| Crystal | Symmetry | Functional | C_abs/V of a small sphere in water (400–700 nm) [μm²/μm³] | C_abs/V of a small sphere in water (700–1350 nm) [μm²/μm³] |
|---|---|---|---|---|
| Sr₃Pt₄Zn₄ | No. 71 | r²SCAN | 21 | 7.4 |
| Sr₂Pd₃ | No. 71 | r²SCAN | 18 | 7.6 |
| CaLaMg₂Sn₂ | No. 164 | r²SCAN | 14 | 5.8 |
| Sb₅Se | No. 44 | r2SCAN+rVV10 | 8.6 | 1.7 |
| Y₆Mg₂₃Au | No. 225 | r²SCAN | 16 | 4.0 |
| Sc₄Ni₂PdCu | No. 166 | r²SCAN | 24 | 8.8 |
| ScIrSi | No. 62 | r²SCAN | 11 | 4.1 |
| Rb₂NiBr₆ | No. 225 | r2SCAN+U+rVV10 | 13 | 21 |
| Er₅Pt₃ | No. 193 | r²SCAN | 21 | 4.8 |
| ZrSnS₂ | No. 194 | r²SCAN | 22 | 7.8 |
| Au2Zn | Cmcm | r²SCAN | 23 | 1.8 |
| SmMgPd | No. 189 | r²SCAN | 24 | 5.8 |
| Ti₂Mo₃Si₃ | No. 72 | r²SCAN | 12 | 4.0 |
| Ti₂AuN | No. 194 | r²SCAN | 16 | 4.6 |
| DyAuGe | No. 186 | r²SCAN | 11 | 1.9 |
| TbZnSn | P63/mmc | r²SCAN | 12 | 2.9 |
| TiTa₆Ru₅ | No. 65 | r²SCAN | 10 | 3.6 |
| Zr₆PdAl₂ | No. 189 | r²SCAN | 14 | 5.1 |
| HfPd₅Si | No. 123 | r²SCAN | 10 | 2.7 |
| Sr₂Ni₃PtGe₄ | No. 115 | r²SCAN | 29 | 5.5 |
| YNi₂Cu₄ | No. 139 | r²SCAN | 18 | 4.7 |
| YTe₅ | No. 63 | r2SCAN+rVV10 | 26 | 4.0 |
| Er₅S₇ | No. 12 | r²SCAN | 2.8 | 11 |
| Pt₂Cu₃Zn₄ | No. 12 | r²SCAN | 26 | 2.6 |